Relaxed structures from a DFT study of interstitial N at the C core of the 90° Shockley partial in SiC (F-43m)

They can include metastable forms and reference structures, such as a clean host or a free molecule. Learned potentials proposed many of the starting structures, and made any amorphous part.

The defect in the perfect supercell (C288NSi288, charge +2, net moment 1 μB), relaxed in r2SCAN:
577
Lattice="16.0065 -15.0911 0 16.0065 15.0911 0 0 0 12.3218" pbc="T T T"
C 16.006 -13.205 0.002
Si 17.785 -12.576 0.001
C 12.449 -10.691 0.002
C 17.785 -10.689 -0.001
Si 14.226 -10.061 0.001
C 8.893 -8.173 0.002
C 14.226 -8.176 -0.001
Si 10.671 -7.545 0.001
Si 21.329 -7.549 0
C 10.671 -5.66 0
Si 7.118 -5.029 0.002
Si 12.447 -5.032 -0.001
Si 23.057 -5.007 0.016
C 28.453 -3.171 0.019
C 7.116 -3.142 0.001
Si 3.566 -2.512 0.003
Si 8.894 -2.517 -0.001
Si 24.875 -2.473 0.009
C 3.56 -0.625 0.001
C 19.559 -0.627 -0.001
C 24.887 -0.609 0.002
C 30.234 -0.63 0.006
Si 0.005 0.003 0.004
Si 5.338 0.001 0
Si 21.333 0.008 0
Si 26.675 0.008 0.006
C 21.34 1.889 0.001
C 26.675 1.887 0.003
Si 17.785 2.515 0
Si 23.116 2.526 0.002
Si 28.455 2.517 0.003
C 17.787 4.401 0.001
C 23.119 4.407 0.002
Si 19.566 5.032 0.002
Si 24.899 5.034 0.002
C 14.239 6.911 0.001
C 19.567 6.918 0.003
Si 16.026 7.543 0.004
Si 21.347 7.549 0.003
C 11.204 9.074 0.005
C 16.029 9.433 0.009
C 21.347 9.434 0.003
Si 17.809 10.063 0.005
C 17.793 11.95 0.005
Si 14.248 12.585 0.011
Si 12.732 10.071 0.059
Si 15.118 -12.574 1.542
C 15.117 -10.69 1.541
C 20.454 -10.686 1.537
Si 11.56 -10.059 1.542
Si 16.893 -10.062 1.54
C 11.56 -8.174 1.541
C 16.894 -8.175 1.538
C 22.237 -8.167 1.53
Si 8.005 -7.543 1.542
Si 13.336 -7.546 1.54
Si 18.666 -7.547 1.538
Si 24.011 -7.541 1.543
C 8.005 -5.658 1.542
C 13.336 -5.66 1.539
C 18.667 -5.66 1.534
C 23.942 -5.647 1.548
Si 9.783 -5.031 1.541
Si 15.111 -5.032 1.538
Si 20.431 -5.024 1.542
C 4.451 -3.141 1.543
C 9.782 -3.144 1.54
C 15.115 -3.146 1.538
C 20.445 -3.142 1.537
Si 6.229 -2.514 1.541
Si 11.559 -2.518 1.539
Si 16.888 -2.515 1.538
Si 22.213 -2.505 1.547
C 0.893 -0.625 1.544
C 6.226 -0.626 1.54
C 11.56 -0.631 1.538
C 16.894 -0.63 1.538
C 22.228 -0.627 1.538
C 27.566 -0.624 1.545
Si 2.673 0.003 1.542
Si 8.004 -0.002 1.538
Si 13.339 -0.008 1.538
Si 18.668 0.003 1.539
Si 23.999 0.022 1.547
Si 29.348 0.007 1.547
C 2.67 1.89 1.54
C 8.004 1.889 1.537
C 13.342 1.879 1.539
C 18.674 1.887 1.54
C 24.005 1.897 1.543
C 29.345 1.888 1.543
Si 4.447 2.515 1.54
Si 9.782 2.506 1.535
Si 15.12 2.508 1.539
Si 20.45 2.52 1.541
Si 25.787 2.523 1.544
C 9.784 4.406 1.532
C 15.122 4.397 1.541
C 20.453 4.404 1.542
C 25.788 4.404 1.542
Si 6.223 5.029 1.538
Si 16.902 5.028 1.542
Si 22.231 5.036 1.543
C 16.903 6.916 1.546
C 22.233 6.92 1.543
Si 18.685 7.547 1.545
C 18.686 9.434 1.548
Si 20.464 10.063 1.544
Si 16.913 12.583 1.547
C 25.754 -3.039 1.587
Si 27.57 -2.5 1.564
Si 11.58 4.98 1.551
C 11.595 6.869 1.563
Si 13.384 7.526 1.559
C 13.448 9.42 1.617
Si 15.199 10.065 1.582
C 15.132 11.949 1.552
Si 25.633 -4.865 1.698
C 16.007 -13.204 3.082
Si 17.786 -12.575 3.081
C 12.449 -10.688 3.082
C 17.785 -10.689 3.079
Si 14.227 -10.06 3.081
Si 19.56 -10.062 3.078
C 8.893 -8.172 3.082
C 14.227 -8.175 3.08
C 19.562 -8.174 3.076
Si 10.671 -7.545 3.081
Si 16.002 -7.547 3.079
Si 21.333 -7.546 3.078
C 10.671 -5.659 3.08
C 16.003 -5.661 3.077
C 21.314 -5.656 3.083
Si 7.119 -5.029 3.083
Si 12.447 -5.032 3.079
Si 17.774 -5.029 3.078
Si 23.065 -5.013 3.109
C 7.116 -3.142 3.082
C 12.448 -3.145 3.079
C 17.78 -3.145 3.077
C 23.106 -3.13 3.089
C 28.459 -3.139 3.091
Si 3.566 -2.512 3.085
Si 8.894 -2.516 3.08
Si 14.225 -2.519 3.078
Si 19.551 -2.51 3.08
Si 24.869 -2.449 3.124
C 3.56 -0.626 3.082
C 8.893 -0.627 3.079
C 14.228 -0.633 3.078
C 19.56 -0.627 3.079
C 24.884 -0.588 3.099
C 30.236 -0.627 3.085
Si 0.004 0.003 3.084
Si 5.338 0.001 3.081
Si 10.671 -0.004 3.078
Si 16.004 -0.003 3.078
Si 21.334 0.007 3.082
Si 26.675 0.015 3.089
C 5.337 1.89 3.079
C 10.672 1.887 3.076
C 16.008 1.884 3.079
C 21.341 1.889 3.081
C 26.677 1.893 3.084
Si 7.114 2.514 3.078
Si 12.456 2.498 3.082
Si 17.785 2.515 3.08
Si 23.116 2.527 3.084
Si 28.457 2.52 3.084
C 7.115 4.406 3.075
C 12.461 4.385 3.087
C 17.788 4.401 3.082
C 23.12 4.408 3.083
Si 8.892 5.028 3.076
Si 14.242 5.018 3.087
Si 19.567 5.032 3.083
Si 24.899 5.035 3.083
C 8.894 6.925 3.07
C 14.246 6.906 3.096
C 19.568 6.918 3.085
Si 10.668 7.546 3.067
Si 16.029 7.541 3.093
Si 21.347 7.549 3.084
C 16.048 9.428 3.112
C 21.347 9.434 3.085
C 10.664 9.454 3.052
Si 12.47 10.075 3.094
Si 17.816 10.063 3.098
C 17.794 11.949 3.088
Si 14.239 12.583 3.09
Si 15.117 -12.575 4.623
C 15.116 -10.69 4.621
C 20.452 -10.688 4.618
Si 11.56 -10.058 4.623
Si 16.893 -10.062 4.62
C 11.56 -8.174 4.622
C 16.893 -8.176 4.618
C 22.229 -8.171 4.614
Si 8.006 -7.543 4.623
Si 13.336 -7.546 4.62
Si 18.666 -7.546 4.617
Si 24.002 -7.544 4.615
C 8.006 -5.657 4.622
C 13.336 -5.661 4.619
C 18.661 -5.659 4.619
C 24.003 -5.653 4.617
Si 9.783 -5.03 4.621
Si 15.111 -5.033 4.617
Si 20.426 -5.024 4.623
Si 25.781 -5.015 4.629
C 4.451 -3.142 4.625
C 9.782 -3.143 4.62
C 15.114 -3.147 4.617
C 20.441 -3.14 4.621
C 25.78 -3.131 4.628
Si 6.229 -2.514 4.622
Si 11.559 -2.517 4.619
Si 16.888 -2.516 4.617
Si 22.21 -2.499 4.627
Si 27.567 -2.504 4.631
C 0.89 -0.628 4.624
C 6.226 -0.626 4.621
C 11.56 -0.629 4.618
C 16.894 -0.631 4.618
C 22.223 -0.619 4.625
C 27.564 -0.625 4.626
Si 2.67 0.001 4.622
Si 8.004 -0.001 4.619
Si 13.34 -0.008 4.619
Si 18.668 0.003 4.619
Si 23.996 0.028 4.634
Si 29.347 0.005 4.626
C 2.668 1.887 4.621
C 8.004 1.889 4.618
C 13.343 1.879 4.62
C 18.674 1.887 4.62
C 24.003 1.903 4.629
C 29.345 1.887 4.624
Si 4.446 2.514 4.619
Si 9.782 2.513 4.617
Si 15.121 2.508 4.621
Si 20.451 2.519 4.622
Si 25.786 2.524 4.625
C 9.783 4.406 4.614
C 15.124 4.395 4.624
C 20.455 4.403 4.622
C 25.788 4.405 4.624
Si 6.221 5.029 4.616
Si 11.563 5.028 4.615
Si 16.904 5.026 4.625
Si 22.232 5.037 4.623
C 11.56 6.926 4.608
C 16.906 6.913 4.63
C 22.234 6.92 4.623
Si 13.347 7.544 4.624
Si 18.686 7.545 4.628
C 13.338 9.432 4.633
C 18.689 9.432 4.634
Si 15.13 10.062 4.633
Si 20.465 10.063 4.628
C 15.12 11.947 4.628
Si 16.903 12.578 4.626
C 16.006 -13.206 6.163
Si 17.784 -12.577 6.161
C 12.448 -10.69 6.163
C 17.784 -10.69 6.16
Si 14.226 -10.061 6.161
Si 19.559 -10.063 6.157
C 8.893 -8.172 6.163
C 14.226 -8.176 6.16
C 19.559 -8.174 6.157
Si 10.671 -7.545 6.162
Si 16.001 -7.548 6.159
Si 21.33 -7.546 6.152
C 10.671 -5.659 6.161
C 15.999 -5.662 6.159
C 21.331 -5.657 6.156
Si 7.12 -5.029 6.163
Si 12.447 -5.032 6.16
Si 17.768 -5.03 6.156
Si 23.099 -5.019 6.152
C 7.117 -3.142 6.162
C 12.448 -3.146 6.159
C 17.776 -3.145 6.158
C 23.111 -3.138 6.161
C 28.453 -3.144 6.169
Si 3.561 -2.514 6.164
Si 8.894 -2.516 6.161
Si 14.225 -2.521 6.158
Si 19.546 -2.508 6.157
Si 24.887 -2.499 6.163
C 3.557 -0.628 6.163
C 8.893 -0.627 6.159
C 14.229 -0.636 6.157
C 19.557 -0.626 6.16
C 24.892 -0.619 6.165
C 30.233 -0.63 6.166
Si 0.002 0.001 6.164
Si 5.337 -0.001 6.161
Si 10.671 -0.003 6.158
Si 16.005 -0.004 6.158
Si 21.33 0.01 6.162
Si 26.674 0.008 6.166
C 5.335 1.888 6.16
C 10.672 1.889 6.157
C 16.01 1.881 6.158
C 21.339 1.892 6.164
C 26.675 1.889 6.165
Si 7.113 2.513 6.157
Si 12.452 2.509 6.155
Si 17.787 2.514 6.16
Si 23.114 2.53 6.165
Si 28.456 2.518 6.164
C 7.113 4.404 6.156
C 12.452 4.402 6.153
C 17.791 4.399 6.162
C 23.119 4.41 6.165
Si 8.89 5.028 6.154
Si 14.234 5.025 6.159
Si 19.569 5.031 6.163
Si 24.899 5.035 6.164
C 8.89 6.922 6.154
C 14.23 6.915 6.163
C 19.571 6.916 6.165
Si 10.67 7.543 6.151
Si 16.014 7.543 6.165
Si 21.349 7.548 6.164
C 10.666 9.434 6.16
C 16.006 9.43 6.172
C 21.35 9.434 6.166
Si 12.452 10.064 6.171
Si 17.793 10.061 6.168
C 17.787 11.947 6.166
Si 14.231 12.579 6.167
Si 15.116 -12.576 7.703
C 15.116 -10.691 7.702
C 20.45 -10.689 7.698
Si 11.559 -10.06 7.703
Si 16.892 -10.063 7.7
C 11.559 -8.175 7.702
C 16.892 -8.177 7.699
C 22.224 -8.173 7.694
Si 23.995 -7.55 7.684
Si 8.006 -7.543 7.704
Si 13.336 -7.547 7.701
Si 18.663 -7.548 7.695
C 8.007 -5.658 7.703
C 13.335 -5.661 7.7
C 18.66 -5.66 7.696
C 23.994 -5.657 7.707
Si 9.783 -5.031 7.702
Si 15.11 -5.033 7.699
Si 20.422 -5.024 7.683
Si 25.774 -5.021 7.684
C 4.449 -3.143 7.704
C 9.782 -3.144 7.7
C 15.114 -3.147 7.699
C 20.439 -3.141 7.697
C 25.779 -3.139 7.702
Si 6.228 -2.515 7.702
Si 11.559 -2.519 7.699
Si 16.886 -2.515 7.698
Si 22.208 -2.503 7.689
Si 27.565 -2.509 7.704
C 0.888 -0.63 7.705
C 6.226 -0.627 7.701
C 11.561 -0.631 7.697
C 16.893 -0.631 7.699
C 22.224 -0.624 7.702
C 27.562 -0.63 7.707
Si 2.669 0 7.702
Si 8.004 -0.002 7.699
Si 13.34 -0.011 7.694
Si 18.667 0.003 7.7
Si 23.998 0.02 7.697
Si 29.345 0.002 7.705
C 2.667 1.886 7.701
C 8.003 1.889 7.698
C 13.344 1.874 7.69
C 18.673 1.887 7.702
C 24.004 1.897 7.702
C 29.343 1.884 7.704
Si 4.444 2.513 7.699
Si 9.782 2.51 7.697
Si 15.122 2.507 7.696
Si 20.45 2.52 7.703
Si 25.786 2.52 7.705
C 9.781 4.407 7.697
C 15.125 4.394 7.694
C 20.454 4.404 7.704
C 25.788 4.403 7.704
Si 6.218 5.025 7.693
Si 11.565 5.02 7.691
Si 16.904 5.026 7.699
Si 22.231 5.037 7.705
C 11.558 6.917 7.693
C 16.905 6.913 7.7
C 22.234 6.92 7.705
Si 13.344 7.54 7.701
Si 18.684 7.545 7.703
C 13.323 9.428 7.72
C 18.684 9.431 7.703
Si 15.12 10.06 7.71
Si 20.462 10.062 7.703
C 15.115 11.944 7.709
Si 16.9 12.576 7.706
C 16.005 -13.207 9.243
Si 17.784 -12.578 9.241
C 12.448 -10.692 9.243
C 17.783 -10.691 9.241
Si 14.226 -10.062 9.242
Si 19.558 -10.064 9.237
C 8.893 -8.173 9.244
C 14.226 -8.177 9.241
C 19.558 -8.175 9.238
Si 21.324 -7.551 9.226
Si 10.671 -7.545 9.242
Si 16 -7.548 9.239
C 10.671 -5.66 9.242
C 16 -5.662 9.239
C 21.309 -5.661 9.231
Si 7.118 -5.029 9.243
Si 12.447 -5.032 9.241
Si 17.77 -5.029 9.236
Si 23.032 -5.012 9.174
C 7.116 -3.143 9.242
C 12.448 -3.146 9.239
C 17.778 -3.145 9.239
C 23.105 -3.148 9.239
Si 3.563 -2.514 9.243
Si 8.894 -2.517 9.241
Si 14.224 -2.519 9.239
Si 19.547 -2.509 9.237
Si 24.872 -2.471 9.208
C 3.558 -0.627 9.243
C 8.892 -0.629 9.239
C 14.228 -0.634 9.237
C 19.558 -0.627 9.24
C 24.885 -0.608 9.237
C 30.231 -0.633 9.247
Si 0.001 0 9.244
Si 5.337 -0.001 9.241
Si 10.671 -0.008 9.237
Si 16.003 -0.003 9.239
Si 21.331 0.008 9.241
Si 26.675 0.004 9.245
C 5.335 1.888 9.24
C 10.673 1.882 9.235
C 16.007 1.883 9.239
C 21.339 1.889 9.243
C 26.675 1.884 9.246
Si 7.112 2.51 9.237
Si 12.459 2.488 9.226
Si 17.785 2.515 9.241
Si 23.116 2.525 9.243
Si 28.455 2.516 9.244
C 7.112 4.405 9.237
C 12.467 4.368 9.213
C 17.788 4.401 9.242
C 23.119 4.406 9.244
Si 8.888 5.018 9.235
Si 14.242 5.014 9.232
Si 19.566 5.032 9.243
Si 24.899 5.034 9.244
C 8.882 6.931 9.237
C 14.245 6.905 9.23
C 19.568 6.917 9.244
Si 10.669 7.522 9.229
Si 16.025 7.538 9.238
Si 21.347 7.549 9.244
C 16.027 9.427 9.236
C 21.347 9.434 9.244
Si 17.805 10.062 9.241
C 17.789 11.947 9.245
Si 14.232 12.576 9.248
C 28.448 -3.15 9.251
C 10.624 9.425 9.268
Si 12.445 10.067 9.263
Si 25.575 -4.941 10.618
N 23.888 -5.647 10.709
Si 11.585 4.958 10.744
C 11.605 6.827 10.71
Si 15.116 -12.578 10.783
C 15.115 -10.693 10.782
C 20.454 -10.683 10.779
Si 11.559 -10.06 10.783
Si 16.892 -10.063 10.781
C 11.559 -8.175 10.783
C 16.892 -8.176 10.78
C 22.233 -8.155 10.776
Si 8.005 -7.543 10.784
Si 13.336 -7.547 10.781
Si 18.664 -7.547 10.778
C 8.005 -5.658 10.783
C 13.336 -5.661 10.781
C 18.662 -5.66 10.777
Si 9.783 -5.031 10.782
Si 15.11 -5.032 10.78
Si 20.42 -5.022 10.772
C 4.45 -3.142 10.784
C 9.782 -3.144 10.781
C 15.114 -3.147 10.779
C 20.441 -3.141 10.778
C 25.737 -3.105 10.758
Si 6.228 -2.515 10.782
Si 11.559 -2.519 10.78
Si 16.887 -2.515 10.779
Si 22.207 -2.501 10.775
Si 27.564 -2.53 10.785
C 0.891 -0.627 10.785
C 6.225 -0.627 10.781
C 11.56 -0.632 10.778
C 16.893 -0.63 10.78
C 22.225 -0.626 10.781
C 27.557 -0.646 10.792
Si 2.672 0.002 10.783
Si 8.003 -0.005 10.78
Si 13.339 -0.01 10.778
Si 18.668 0.003 10.781
Si 23.998 0.019 10.781
Si 29.343 -0.003 10.786
C 2.669 1.889 10.782
C 8.002 1.886 10.778
C 13.342 1.877 10.775
C 18.673 1.887 10.782
C 24.005 1.895 10.783
C 29.341 1.88 10.785
Si 4.447 2.515 10.78
Si 9.781 2.499 10.775
Si 15.12 2.507 10.779
Si 20.45 2.52 10.783
Si 25.786 2.521 10.785
C 9.785 4.394 10.771
C 15.122 4.396 10.778
C 20.453 4.403 10.784
C 25.787 4.403 10.784
Si 6.222 5.026 10.775
Si 16.902 5.027 10.782
Si 22.231 5.036 10.784
C 16.902 6.915 10.783
C 22.233 6.92 10.784
Si 7.989 7.518 10.758
Si 13.376 7.516 10.767
Si 18.684 7.546 10.784
C 13.394 9.417 10.765
C 18.684 9.433 10.784
Si 15.174 10.063 10.773
Si 20.463 10.063 10.784
C 15.123 11.946 10.788
Si 16.908 12.58 10.786
Si 19.56 -10.062 12.32
C 19.562 -8.173 12.318
Si 16.001 -7.547 12.32
C 16.001 -5.661 12.32
C 21.329 -5.659 12.304
C 26.095 -5.32 12.304
Si 17.771 -5.029 12.319
C 12.448 -3.146 12.32
C 17.779 -3.144 12.319
C 23.115 -3.149 12.308
Si 14.225 -2.519 12.32
Si 19.549 -2.509 12.32
C 8.893 -0.629 12.32
C 14.228 -0.633 12.319
Si 10.671 -0.008 12.319
Si 16.004 -0.003 12.32
C 5.337 1.891 12.32
C 10.672 1.883 12.317
C 16.007 1.884 12.32
Si 7.115 2.511 12.318
Si 12.456 2.494 12.318
C 7.115 4.409 12.315
C 12.457 4.383 12.314
Si 8.891 5.013 12.308
Si 14.239 5.016 12.32
C 8.917 6.955 12.297
Si 10.771 7.292 12.275
